Computed values

1. rutile GeO2 (P42/mnm), N on O's site, neutral, 1 unpaired electron: HSE06 (partly with r2SCAN force constants) + T-matrix (remark: not checked against measurements; leaves out scattering by the defect's spin or reorientation) f_res,min from the phonon scattering phase shifts, sharp or broad resonance 11 THz
2. GaAlAs₂ (space group P-4m2) with 12.5% of the Al atoms replaced by Cd (1.4×10²¹ cm⁻³), ordered alloy supercell, periodic charge-neutral doping, pristine r2SCAN lattice constants, SOC not included: HSE06 on r2SCAN geometries (remark: not checked against measurements) penetration of the Fermi level into the valence band 0.245 eV, depth of the Fermi level below the CBM 1.933 eV
3. Sc-doped tetragonal (P42/nmc) Hf₀.₂₅Zr₀.₇₅O₂ with Sc on 12.5% of cation sites and compensating vacancies on 3.12% of O sites, stress-free, Zr₂₁Hf₇Sc₄O₆₂ SQS supercell, one configuration: r2SCAN+rVV10 (remark: not checked against measurements) calculated energy band gap (counting any defect levels) 4.52 eV
4. 4H-SiC, vacancy-F pair (V_Si–Fᵢ), 4H polytype, charge -3, on the Si site with 4 C at 1.88 to 1.89 Å, atom: F with 1 C at 1.42 Å, part of the defect: r²SCAN net Bader charge on F in the ground state -0.67 e
5. amorphous In-Zn-O with In:Zn = 5:1, O atom (bonded to 3 In and 1 Zn at 2.00 to 2.33 Å), defect-free quenched configuration #6: HSE06 on r2SCAN geometries (remark: such values missed their lab check; a learned potential made the glass) ¹⁷O C_Q 4.04 MHz
6. β-Si₃N₄(0001) with 6.0 NH₂/nm² and 6.0 NH/nm², band of the rock of SiH3 bonded to N (mixed with the bend of NH bonded to two Si; one mode per cell) at the reacting site after the step N-H* + SiH3(NiPr2) → N-SiH3* + HNiPr2, cell area 1.5 nm²: rev-vdW-DF2 (remark: such values missed their lab check in r2SCAN+rVV10; the product may have lower forms) ω_harm 710 cm^-1
7. adsorbate-free c(4×4)β GaAs(001), reaction GeH4(g) → GeH3* + H* (dissociative adsorption) at the two atoms of one dimer (bare As and bare As), central dimer of the block, 1.28 nm² surface cell: r2SCAN+rVV10 (remark: this method missed its lab check on barriers; other bonds change too) activation energy for the back reaction 0.85 eV
8. vapor-phase ligand metathesis of HfH₂I₂ with SiH₄ giving HfH₃I and SiH₃I: r2SCAN-D4//ωB97X-D3(BJ) (remark: not checked against measurements) ΔH_rxn at 298 K 130.6 kJ mol⁻¹